Simulation summary

compound  case  functional  remark  C_Q (e²qQ/h) of ⁶⁷Zn [MHz]
amorphous InGaZnO4 of low density (5.24 g/cm³)  Zn atom (bonded to 4 O at 1.96 to 2.08 Å), defect-free, quenched sample 2  HSE06 on r2SCAN geometries  such values missed their lab check; a learned potential made the glass  26.0